## Ru/Si-terminated CsCl-type RuSi(110) with one Ru atom replaced by Ge at a depth of 2.2 Å
rev-vdW-DF2 results
remark: metastable, as a structure with a displaced host atom lies lower
vertical position of Ge above the clean surface's outermost atoms: -1.96 angstrom
deviation of the germanium atom from the regular lattice position: 0.25 angstrom
distance from the germanium atom to its nearest ruthenium neighbor: 2.55 angstrom
distance from the germanium atom to its nearest silicon neighbor: 2.63 angstrom
atoms-in-molecules (AIM) charge of germanium: 0.13 e
maximum atomic displacement d_max in the host: 0.48 angstrom

## CoSi2(111) slab with one Ge atom substituted at the Co site 0.7 Å below its Si-terminated surface, Ge relaxes off the site
rev-vdW-DF2 results
vertical position of Ge above the clean surface's outermost atoms: 0.17 angstrom
deviation of the germanium atom from the regular lattice position: 0.85 angstrom
distance from the germanium atom to its nearest silicon neighbor: 2.43 angstrom
atoms-in-molecules (AIM) charge of germanium: -0.40 e
maximum atomic displacement d_max in the host: 0.30 angstrom

## substitutional Ge atom in the top layer of Mo(111)
rev-vdW-DF2 results
vertical position of Ge above the clean surface's outermost atoms: 0.13 angstrom
deviation of the germanium atom from the regular lattice position: 0.13 angstrom
distance from the germanium atom to its nearest molybdenum neighbor: 2.65 angstrom
atoms-in-molecules (AIM) charge of germanium: -0.43 e
maximum atomic displacement d_max in the host: 0.07 angstrom